HSE06 on r2SCAN geometries predicts that an O atom (neighbours Zn at 1.99 Å (which has 4 O), Zn at 2.04 Å (4 O), Zn at 2.08 Å (5 O), In at 2.20 Å (6 O); 2.51 Å from the defect) at interstitial H (charge -1; as H on metal; nearest metals Zn at 1.6 Å, Zn at 1.9 Å, In at 2.5 Å, Zn at 2.7 Å and In at 2.8 Å) in a-InGaZnO4 model prepared by cooling at 3 K/ps (remark: such values missed their lab check; a learned potential made the glass; usually not the lowest form at this charge; includes a lasting rearrangement of the glass) has a quadrupole coupling C_Q of ¹⁷O of 2.48 MHz and a field-gradient asymmetry η of 0.87.